{"compound": "Ca2Au2In3", "space_group": "C2/m", "method": "r2SCAN", "width of the photon-energy range with hyperbolic dispersion [eV]": 0.00, "mean imaginary part of the interband dielectric function from 800 to 2500 nm": 41}